Calculated properties

At the GGA-PBE level, In2GaAlSe6 [R3, No. 146] (ε_[0001] = +1%, uniaxial) shows a mean lateral strain ε_lat of -0.232 %.
According to GGA-PBEsol, SrPbZrTiO6 [P4mm, No. 99] (ε_[001] = -3%, uniaxial) has a mean lateral strain ε_lat of 0.881 %.
At the GGA-PBEsol level, WMoN2 [P3m1, No. 156] (ε_[11-20] = +2.4%, uniaxial) shows a mean lateral strain ε_lat of -0.591 %.
According to GGA-PBEsol, BaMnO3 [P63cm] (-0.5% uniaxial strain along [0001]) has a mean lateral strain ε_lat of 0.036 %.